DFT results

DFT (r2SCAN) predicts that the GaNi<sub>7</sub>O<sub>12</sub>(10-14) surface (No. 146) has a surface formation energy of 1.21 J m⁻².

DFT (r2SCAN) predicts that the CNNdTh(111) surface (No. 129) has a surface formation energy of 1.04 J m⁻².

rev-vdW-DF2 predicts that ScSe<sub>3</sub> (No. 11) has a mass density of 5.05 g/cc, a formation energy with respect to competing phases of 112 meV per atom and a density of states at the Fermi level of 0.48 per eV per atom.

hybrid DFT (HSE06) predicts that tricalcium phosphate (No. 2) has a calculated minimum direct band gap of 7.11 eV.

DFT (r2SCAN) gives NaBa4B3N6 (Im-3m) a formation energy of -1.19 eV per atom.

r2SCAN+rVV10 predicts that SbSrZr (No. 139) has a shear modulus of elasticity of 31 GPa and an elastic modulus of 77 GPa.

r2SCAN+rVV10 gives the lithium gallate(001) surface (No. 62) a surface formation energy of 0.58 J m⁻².

r2SCAN+rVV10 gives Al<sub>2</sub>Ga<sub>2</sub>Sb<sub>2</sub>SiTe (No. 5) a mass density of 4.49 g/cc and an E<sub>coh</sub> per atom of 3.50 eV per atom.